## amorphous Al2O3 surface with OH at an areal density of 7.2 nm⁻², surface Al atom (bonded to 5 O, and to F of the adsorbate; 2.1 Å below the adsorbate-free surface's top heavy atom) beside intact adsorbed CH2F2, coverage 0.90 per nm²
HSE06 ΔSCF on r²SCAN+rVV10 geometries results
remark: its lab check passed, but had no case like this; one small patch, and a learned potential made the glass; the surface is metastable, as it has a lower form; its calibration, in a metal, may not carry over
core-level Al 2p3/2 binding energy (from the vacuum level of the adsorbate-free surface, calibrated to one measured line): 80.08 eV